Calculations on an O atom (bonded to 3 Ga at 1.81 to 1.93 Å) in Ga2O3 (amorphous) (defect-free, quenched sample 8) with r²SCAN (remark: such values missed their lab check; a learned potential made the glass) yield a C_Q (e²qQ/h) of ¹⁷O of 5.16 MHz and an EFG tensor asymmetry of 0.34.

With HISS, we obtain for Sn on the Ga site neighboring an As vacancy defect in cubic gallium(III) arsenide (net spin 0 μB at charge 0 and 1 μB at charge -1) (remark: the same atoms are lower as another defect; such values missed their lab check) a lattice relaxation energy in charge state 0, starting from the relaxed structure of charge state -1 of 0.36 eV, a SHR in charge state 0, from the geometry of charge state -1 of 29, an effective phonon energy ħΩ in charge state 0, along the 0/-1 configuration coordinate of 12 meV, a lattice relaxation energy in charge state -1, starting from the relaxed structure of charge state 0 of 0.49 eV, a SHR in charge state -1, from the geometry of charge state 0 of 36 and an effective phonon energy ħΩ in charge state -1, along the 0/-1 configuration coordinate of 13 meV.

Calculations on an In atom (neighbours O at 2.06, 2.10, 2.15, 2.17 and 2.18 Å; nearest metal In at 2.93 Å; 2.42 Å from the defect) at an O vacancy (charge +2; the missing O was bonded to 4 In; nearest metals In at 2.4 Å, In at 2.4 Å, In at 2.4 Å, In at 2.5 Å and In at 3.1 Å) in In2O3 (amorphous) with r²SCAN (remark: not checked against measurements; a learned potential made the glass; without the cell's charged background, about 0.2 eV higher per unit of positive charge; with the core hole its sign may differ) yield an In 1s XPS binding energy shift (initial-state approximation) referenced to the mean of all In sites in the defect-free film of 0.04 eV and a defect-induced initial-state shift in the In 1s binding energy of the same atom of 0.53 eV.

With rev-vdW-DF2 with HSE06 band edges, we obtain for the Pt interstitial in zincblende zinc sulphide (with the pure elements as reservoirs) (remark: a lower state may be missing; not checked against measurements) a defect formation energy E^f for a mid-gap Fermi level of 2.58 eV and a thermodynamically stable charge state at EF = E_VBM + Eg/2 of 0.00 e.